Simulation summary

Compound & Symmetry & System & Functional & Result \\
\hline
Ta$_2$PtCu$_3$ & No. 166 & - & r²SCAN & lowest optical phonon at the zone centre (negative if imaginary) 71.20 cm⁻¹ \\
magnesium metasilicate & No. 11 & - & r2SCAN+D3(BJ) & lowest optical phonon at the zone centre (negative if imaginary) 110.2 cm⁻¹ \\
hcp Fe & P63/mmc & +1.5% shear strain between [0001] and [1-100] & HSE06 & lowest optical phonon at the zone centre (negative if imaginary) 253.3 cm⁻¹ \\
Sc$_3$Ga$_4$Si$_2$ & No. 189 & - & PBEsol & lowest optical phonon at the zone centre (negative if imaginary) 79.87 cm⁻¹; resistivity from phonons at 300 K (in the basal plane) 34.06 μΩ cm; resistivity from phonons at 300 K (along c) 55.03 μΩ cm; electron-phonon coupling constant λ 0.340; electrons' mean free path at 300 K 5.512 nm \\
SnZrCl$_6$ & No. 148 & +1.6% uniaxial deformation along [0001], cell otherwise fixed & r²SCAN & lowest optical phonon at the zone centre (negative if imaginary) 23.50 cm⁻¹ \\
δ-Sb$_2$Te & - & (0001)-plane biaxial strain: +2% & r2SCAN+D3(BJ) & lowest optical phonon at the zone centre (negative if imaginary) 24.66 cm⁻¹ \\
AlB$_3$As$_4$ & No. 160 & P = 16 GPa & MACE-MPA-0 (machine-learned potential) & lowest optical phonon at the zone centre (negative if imaginary) 63.13 cm⁻¹ \\
WTlOBr$_4$ & No. 12 & (100)-plane biaxial strain: -0.8% & r2SCAN+rVV10 & lowest optical phonon at the zone centre (negative if imaginary) 38.70 cm⁻¹ \\